Calculated properties

HSEsol gives Cu2ZnAl3PS5 (P-4) a calculated minimum direct band gap of 2.70 eV, a ρ_calc of 3.44 g/cm^3 and an energy above the convex hull of competing phases of 7 meV/atom.
HSE06 predicts that Pb2O3 (P21/c, #14) has a calculated minimum direct band gap of 1.87 eV.